First-principles data

Crystal, Symmetry, Case, Theory, Remark, Result
tetragonal Cd4Te2SeS, "I-42m, no. 121", "In-on-Cd substitution (In_Cd), in the growth that favours it most", r2SCAN+rVV10 with HSE06 band edges, -, formation energy at the VBM for charge state +1 -0.94 eV; formation energy at the VBM for charge state 0 0.43 eV; formation energy at the VBM for charge state -1 2.50 eV
MnSnF4, P-1, "(1-10) surface, ending in half a plane of Sn2F2 over F, from the bulk band edges", HSE06, -, CBM depth below vacuum 2.4 eV
Cr2N, P-31m, dilute Pd solute, r²SCAN, it replaces Cr; with a chemical potential of 0.0 eV for the replaced atom, E_sol relative to the pure solute element 1.45 eV
tetragonal Hg2GeSiAs4, "I-4, no. 82", Al-on-Ge substitution (Al_Ge), HSE06, -, acceptor level (0/-) above Ev 0.04 eV; acceptor level (0/-) below Ec 0.05 eV
M-fergusonite LuNbO4, -, "(11-1) surface, outermost layer O, subsurface Lu", r²SCAN, -, scalar surface stress ½ Tr f (positive if tensile) 1.6 N/m
monoclinic MgGa2S4, "C2/c, no. 15", "(110) surface, outermost layer S (out of GaS), subsurface Ga (out of GaS), S (out of GaS), Ga (out of GaS) and S, from the bulk band edges", r²SCAN, -, CBM depth below vacuum 3.8 eV
TiSnO4, Cm, "Fe on Sn's site, site 2a at 0.68 0 0.65, in the growth that favours it most", r2SCAN with HSE06 band edges, further charges may be stable, E_form (EF at midgap) 0.63 eV
AlxSc1−xN (x = 0.933), "P63mc, no. 186", random alloy, HSE06, -, calculated electronic band gap Eg with SOC included 5.49 eV
monoclinic CuSi2P3, "Cc, no. 9", "interstitial Cu (Cu_i), in the growth that favours it most", r2SCAN with HSE06 band edges, -, formation energy at the VBM for charge state +1 0.97 eV; formation energy at the VBM for charge state 0 1.91 eV
tetragonal LiBeP, "P4/nmm, no. 129", "Al-on-Be substitution (Al_Be), in the growth that favours it most", r2SCAN with HSE06 band edges, -, E_form (EF at midgap) 0.96 eV
monoclinic Cd2Sn2SbP3, "C2, no. 5", "(001) surface, outermost layer a half layer of Sb, subsurface Cd, from the bulk band edges", HSE06, -, ionisation energy 4.7 eV
Ir3Si5, P21/c, self-trapped electron, r²SCAN, no self-trapped carrier was found, self-trapping energy 0.00 eV